DFT results

crystal  functional  remark  standard redox potential (vs. SHE) [V]
the aqueous half-reaction [Fe(NH3)(H2O)5]³⁺ + e⁻ ⇌ [Fe(NH3)(H2O)5]²⁺  PBE0-D3(BJ)/SMD//B3LYP-D4 with 12 explicit outer waters  the method's mean absolute error on like measurements is 0.19 V  0.92
aqueous half-reaction [VOF2(OH)(H2O)2] + H⁺ + e⁻ ⇌ [VOF2(H2O)3]  r2SCAN-D4/SMD//B3LYP-D4 with 12 explicit outer waters  the method's mean absolute error on like measurements is 0.30 V; a species may have a lower form  0.61